[r2SCAN] Cu at the coincidence interface of Ir(111) with N-terminated TiN(111), most stable site, one solute atom per 1.02 nm², matched at 16:13 surface cells, rotated by 13.9°, TiN strained by 0.8% and 0.8% (remark: an idealized interface, with no sites tried inside the TiN): distance between the copper solute and its closest nitrogen neighbor = 2.38 Å, distance between the copper solute and its closest iridium neighbor = 2.51 Å, distance between the copper solute and its closest titanium neighbor = 2.96 Å, q_Bader of the Cu solute = 0.48 e, Voronoi atomic volume of segregated Cu = 14.1 Å3